Simulation summary

| formula | case | theory | remark | result |
|---|---|---|---|---|
| otherwise hydrogen-covered silicon (001)-(2×1) surface | reaction PH3(g) → PH2* + H* (dissociative adsorption) at neighbouring atoms of two dimers in one row (bare Si and bare Si), surface cell area 2.36 nm² | r2SCAN+rVV10 | not checked against measurements | adsorption energy of the reactant before it reacts (negative values mean binding) -0.97 eV; product energy referenced to the separated reactants -2.58 eV |
| hydroxylated (101) face of α-cristobalite (SiO2) bearing 4.9 Q³ silanols per nm² | etch step (*O)3Si(NH2) + HF(g) → (*O)3SiF + NH3(g) (HF replacing NH2), 1.63 nm² supercell | RPBE//r2SCAN+rVV10 | not checked against measurements | ΔE_ads prior to reaction (< 0 when bound) -0.58 eV; relative energy of the separated products (separated reactants = 0) -0.84 eV; final-state energy relative to the separated reactants (products still adsorbed) -0.69 eV; desorption energy of the gas-phase product -0.15 eV |